DFT results

| crystal | symmetry | theory | κ_lat along the highest-conductivity axis (T = 300 K, r²SCAN) [W/m·K] |
|---|---|---|---|
| tetragonal AgCuZnSiTe4 | I-4, tetragonal | DFT-r2SCAN | 3.01 |
| monoclinic bismuth scandium oxide | - | DFT-r2SCAN | 2.90 |
| langasite-type strontium tantalum gallium silicate | - | DFT-r2SCAN | 2.31 |
| Ruddlesden–Popper Sr3Ti2O7 | I4/mmm | DFT-r2SCAN | 5.69 |